Computed values

a-WO₃ (4.1 OH/nm², model of W native oxide) vs. a-SiO₂ (4.1 OH/nm²), initial uptake of tricarbonyl(trimethylenemethane)ruthenium after the inhibitor trimethoxy(propyl)silane (100 Pa; a full layer wherever it stays), precursor partial pressure 10 Pa | transition-state theory on HSE06-D3(BJ)//r2SCAN+rVV10 (no better than guessing on published processes) (remark: r2SCAN+rVV10 missed its lab check on sticking probabilities; first steps on ideal surfaces, not a film's selectivity; one patch of a glass that a learned potential made; the reference surface relaxed to a lower form; the slab has a lower form; this approach missed its lab check on selectivity; uptake on oxidised W is rough) | log10(rate on oxidised W / rate on SiO₂) at 150 °C: -6.4